| compound | symmetry | case | method | remark | result | lab value |
|---|---|---|---|---|---|---|
| Mg2SeTe | R3m | -3.6% (0001) biaxial strain | PET-OMat-S (machine-learned potential) | - | mean atomic volume 29.2 A^3/atom | - |
| BaSeBr | Immm | - | DFT (PBEsol) | - | lowest ω_opt(Γ) (< 0 if imaginary) 41.79 cm-1; direction-averaged optical dielectric constant 4.054; orientationally averaged refractive index in the long-wavelength limit 2.014 | - |
| wurtzite aluminum nitride | - | [0001] axis strained uniaxially by +1% | HSE06 hybrid DFT | - | theoretical direct gap E_g,dir 5.616 eV | unstrained AlN (wurtzite, P63mc): band gap 6.1 eV (0 K) |
| MgPb3SeSTe2 | Pm | - | MACE-MPA-0 (machine-learned potential) | - | mean atomic volume 33.7 A^3/atom | - |
| CuHg2GaTe4 | I-4 | - | Hartree-Fock+SOC | - | theoretical direct gap E_g,dir 5.846 eV | - |
| Zr4Ag3AuZn4 | Imm2 | - | r2SCAN meta-GGA | - | density 8.973 g/cm³; average nearest-neighbour interatomic distance 2.728 angstrom; lattice constant a 4.581 angstrom; cell length b 11.68 angstrom; cell length c 7.937 angstrom; mean nearest-neighbour (NN) distance of silver for a coordination number of 11 2.902 angstrom | - |
| TaNb5In2 | I4/mmm | - | LDA (VWN) | - | N(E) within ~0.2 eV of E_F 0.616 states/eV per atom | - |
| KHg2GaSe4 | I-4 | - | r2SCAN meta-GGA | - | E_f -0.56 eV per atom | - |
| Ru2Cu2Zn3Cd | Fmmm | - | HSE06 hybrid DFT | - | N(E) within ~0.2 eV of E_F 0.261 states/eV per atom | - |
| La2AlSi2 | Immm | - | PET-OMat-S (machine-learned potential) | - | bulk modulus K 67 GPa | - |
| TiNiCu | I4mm | - | MACE-MPA-0 (machine-learned potential) | without LO-TO splitting | highest optical phonon frequency at Γ 271 cm-1 | - |
| PbHgS2 | C2/m | - | r2SCAN+rVV10+SOC | doubtful: the gap is so narrow that the bands may be crossed or inverted | theoretical band-gap energy 0.06 eV | - |